Simulation summary

[r2SCAN+SOC] (001)-oriented tetragonal BiScZr surface (P4/nmm, #129), slab thickness = 7.9 Å: WF = 2.79 eV